| Formula | Symmetry | System | Theory | Remark | Result |
|---|---|---|---|---|---|
| YSc2N | R-3m, rhombohedral | - | SevenNet-0 (machine-learned potential) | - | ΔH_f -1.05 eV/atom |
| VWPd4 | P4/mmm, tetragonal | (110) facet, t_film = 7.7 Å | r²SCAN+rVV10 | doubtful: it includes the strain energy of another functional's geometry | surface energy 2.54 J/m^2 |
| NiCu | I41/amd, tetragonal | (001) facet, t_film = 5.2 Å | GGA-PBEsol | - | work function 5.02 eV |
| HfNbSeTe3 | Pm, monoclinic | neutral missing niobium atom, 24-atom simulation cell, with respect to the elemental phases | r²SCAN+D3(BJ) | - | defect formation energy 2.84 eV |
| Y3SnTe2 | C2/m, monoclinic | bismuth substitutional on yttrium (site 2 of 2), 1 of 15 replaced | r²SCAN | - | substitution energy E_sub 2.83 eV |
| Y2LuAu5 | Amm2 | - | PET-OMAD-S (machine-learned potential) | - | ΔH_f -0.80 eV/atom |
| B19 TiPd | Pmma, orthorhombic | hafnium substitutional on titanium, 1 of 16 replaced | r²SCAN | - | substitution energy E_sub -0.12 eV |
| TlCr5Se8 | P-1, triclinic | vanadium substitutional on chromium (site 1 of 3), 1 of 10 replaced | HSE | - | substitution energy E_sub -0.77 eV |
| Ra2PbTeO6 | Fm-3m, cubic | - | HSE | - | conduction-band effective mass 0.36 m_e |
| Au3In3Sb | R-3, rhombohedral | (11-20) facet, t_film = 8.3 Å | r²SCAN+D3(BJ)-ATM | - | work function 4.25 eV |
| Y2SiS | I41/amd | (101) surface, 10.1 Å film | optB88-vdW | - | calculated band-gap energy 0.00 eV |
| Sr3Mg2Au4Ga2 | P-3m1 | neutral Sr vacancy (12-fold site), 33-atom cell, from the pure elements | r²SCAN+D3(BJ)+SOC | doubtful: it includes the strain energy of another functional's geometry | defect formation energy 3.48 eV |
| Sc4Ge2N | I4/mmm, tetragonal | sulfur substitutional on nitrogen, 1 of 5 replaced | r²SCAN+SOC | - | density of states within about 0.4 eV of the Fermi energy 0.637 states/eV per atom |
| Sc6As5Te | C2/m, monoclinic | - | GGA-PBEsol | - | density of states within about 0.4 eV of the Fermi energy 0.238 states/eV per atom |
| Ba2Cu3VS6 | C2/c | Cl substituting for S (4-fold site), 1 in 12 | HSE | doubtful: it includes the strain energy of another functional's geometry | substitution energy E_sub -0.20 eV |
| Ti2NbRh3 | P4/mmm, tetragonal | - | PET-MAD-S 1.6 (machine-learned potential) | - | G_Hill 48.48 GPa; polycrystalline Young's modulus (Hill) 133.2 GPa; elastic stiffness coefficient c11 249.0 GPa; elastic stiffness coefficient c12 111.6 GPa; elastic stiffness coefficient c13 159.9 GPa; elastic stiffness coefficient c33 221.7 GPa |
| Ta3W | P4/mmm, tetragonal | hafnium substitutional on tungsten, 1 of 8 replaced | PET-OMat-S (machine-learned potential) | - | substitution energy E_sub 0.51 eV |
| Tl3ClBr2 | Immm, orthorhombic | (100) facet, t_film = 11.5 Å | HSE | - | EA 2.94 eV |
| Y2Ni3Cu | P63/mmc | (10-10) surface, 8.8 Å film | r²SCAN | - | ⟨d_NN⟩ 2.554 angstrom; distance between the top and bottom atomic planes of the slab 7.664 angstrom; closest atom–atom distance 2.379 angstrom |
| AgCu2Sn4 | - | (10-11) film, about 7 Å thick, orientation given in the ordered crystal's axes, with bismuth in place of the outermost tin | r²SCAN | - | density of states within about 0.2 eV of the Fermi energy 0.333 states/eV per atom |
| V8Cr | I4/mmm, tetragonal | (101) facet, t_film = 8.4 Å | HISS | doubtful: it includes the strain energy of another functional's geometry | surface energy 2.78 J/m^2 |
| In2TeS | Pmn21 | (110) surface, 15.6 Å film | HSE | - | EA 3.98 eV |
| ordered W0.5Mo0.5S0.5Se1.5 | Pm, monoclinic | - | PBEsol+DMFT | - | largest paramagnetic-state d-shell local moment at long times 0.000 μB; largest unscreened (instantaneous) d-shell local moment 1.738 μB |
| K3ZrTa2O9 | P-3m1, trigonal | neutral missing potassium atom (site 2 of 2), 45-atom simulation cell, with respect to the elemental phases | GGA-PBEsol | - | defect formation energy 4.65 eV |